| compound | symmetry | case | method | remark | result | experiment |
|---|---|---|---|---|---|---|
| NaAlSe2 | I4/mcm | (100) surface, 7.5 Å film | HISS | - | ionization potential (IP) 7.17 eV | - |
| FeCoGa2 | P4/mmm | neutral Ga vacancy, 32-atom cell | PBEsol | doubtful | total magnetization of the cell 5.648 Bohr magnetons | - |
| CaPS3 | R-3 | - | rVV10 | - | direction-averaged hole mass mh (harmonic mean) 1.480 m_0; G_VRH 14.96 GPa; E_Hill 37.79 GPa; C11 74.01 GPa; C12 25.06 GPa | - |
| monoclinic silver antimony disulfide (AgSbS2) | P2/c | - | LDA | doubtful: it includes the strain energy of another functional's geometry | ΔEf -0.22 eV per atom | AgSbS2 (phase not stated): formation enthalpy = -103 kJ/mol (298 K, EMF) |